Calculated properties

Formula & Symmetry & Case & Method & Remark & Result \\
\hline
SrV2F12 & P-4m2 & - & r2SCAN+rVV10 & - & calculated layer band gap 3.35 eV; calculated layer least direct gap 3.41 eV \\
Mg1 O2 & No. 205 & neutral vacant O site, under oxygen-rich conditions & r²SCAN & - & defect formation energy 1.04 eV \\
Gd3NbO7 & P-1 & (102) surface, ending in O over O and O & r²SCAN & - & surface energy 0.87 J/m2 \\
Be1 Hg2 Te3 & No. 36 & native Hg interstitial, in the growth limit that most favours this defect & r2SCAN+rVV10 with HSE06 band edges & - & formation energy with Fermi level in mid gap 1.56 eV \\
Ni3 O16 P4 Sn1 & No. 6 & - & r²SCAN & - & calculated band gap 0.40 eV \\
ordered Hf0.5Zr0.5O2 & No. 7 & Sr–Ta complex (Sr_Hf–Ta_Hf), modeled as an ordered alloy & PBE0 & some electrons of Sr_Hf–Ta_Hf(-5) may be the host's own; Sr_Hf–Ta_Hf(-5) may not be converged; some electrons of Ta_Hf(-3) may be the host's own & binding energy (positive if they attract) (Sr_Hf(-2) + Ta_Hf(-3) → Sr_Hf–Ta_Hf(-5)) -0.61 eV \\
Ti0.25V0.75Au4 & No. 87 & random solid solution & r²SCAN & - & volume 17.0 Å³/atom \\
Ag1 O3 Ta1 & No. 167 & Ag-on-Ta antisite, equilibrated with the crystal's decomposition phases & r2SCAN with HSE06 band edges & further charges may be stable & formation energy with Fermi level at valence band top (charge -4) 8.71 eV \\
O14 P4 Rh2 Sr1(010) & No. 2 & outermost layer a half layer of SrRh, subsurface O, from the bulk band edges & HSE06 & - & electron affinity 1.78 eV \\
Ba1 H2 O10 V2 Zn3 & No. 166 & vacant H site & r2SCAN with HSE06 band edges & further charges may be stable; By its imaginary polar vibration the perfect crystal would distort at 0 K, and these numbers are for the undistorted form & unpaired electrons (charge 0) 1; unpaired electrons (charge -1) 0.00 \\
bixbyite In2O3 & Ia-3 & Ga on In's site, site 8a at 0 0 0, in the growth that favours it most & r2SCAN with HSE06 band edges & further charges may be stable & formation energy with Fermi level at valence band top (charge 0) 0.38 eV \\
NaS2 & I-42d & As on S's site, site 16e at 0.12 0.65 0.65 & r2SCAN with HSE06 band edges & - & emission width at 300 K (hole capture at charge -1) 0.42 eV \\
Eu1 Ge2(110) & No. 65 & outermost layer a half layer of Eu, subsurface Ge & r²SCAN & - & work function 2.53 eV \\
ordered TiRhSb0.5As0.5 & No. 6 & substitutional Sn on the As site, site multiplicity 1, Wyckoff letter b, coordinates 0.62, 0.5, 0.37 & r2SCAN with HSE06 band edges & - & transition level above valence band (0/-1) 0.02 eV; transition level below conduction band (0/-1) 1.48 eV \\
C20H14N2O8 & No. 2 & self-trapped hole (STH) & r2SCAN+rVV10 & - & trapping energy 0.70 eV; level above valence band 1.42 eV; distortion energy 0.72 eV; hopping barrier 0.31 eV \\
S3 Sb2 & No. 12 & substitutional Mg on the Sb site, atomic position 4i: 0.25, 0, 0.68 & DD-RSH-CAM & further charges may be stable & transition level above valence band (+1/-1) 0.21 eV; transition level below conduction band (+1/-1) 1.63 eV \\
Ir1 Li1 O6 Sr3(001) & No. 15 & outermost layer O, subsurface LiSr, from the bulk band edges & HSE06 & - & ionization energy 4.76 eV \\
CuAu-ordered GaAlAs2 & P-4m2 & (001) surface, ending in half a plane of Ga over As, from the bulk band edges & HSE06 & - & ionization energy 5.27 eV \\
Mg0.875Cr0.125S & No. 225 & random solid solution & HSE06 & - & calculated band gap 2.08 eV \\
ordered Hg0.25Cd0.75Cl2 & No. 166 & vacant Cd site & r2SCAN+rVV10 with HSE06 band edges & - & unpaired electrons (charge +1) 1; unpaired electrons (charge 0) 0.00; unpaired electrons (charge -1) 1; unpaired electrons (charge -2) 0.00 \\
Cu1 Ga1 O3 S1 Sr2 & No. 129 & substitutional F on the O site, Wyckoff 2c, x = 0.25, y = 0.25, z = 0.57, in the chemical potential limit that most favors the defect & r2SCAN with HSE06 band edges & - & formation energy with Fermi level at valence band top (charge +1) 0.82 eV; formation energy with Fermi level at valence band top (charge 0) 2.86 eV; formation energy with Fermi level at valence band top (charge -1) 5.04 eV \\
DyAl3Cl12 & P3112 & (10-12) surface, ending in Cl over 2 Cl, from the bulk band edges & HSE06 & 4f levels left out & electron affinity 3.32 eV \\
2H-MoS2 & No. 194 & substitutional Ni on the Mo site & r2SCAN+rVV10 with HSE06 band edges & - & zero phonon line (electron capture at charge 0) 0.88 eV; relaxation energy (electron capture at charge 0) 0.06 eV; emission peak if radiative (electron capture at charge 0) 0.82 eV; emission width at 300 K (electron capture at charge 0) 0.13 eV \\
wurtzite GaN & No. 186 & native Ga interstitial & DD-RSH-CAM & further charges may be stable & emission width at 300 K (hole capture at charge +2) 0.57 eV \\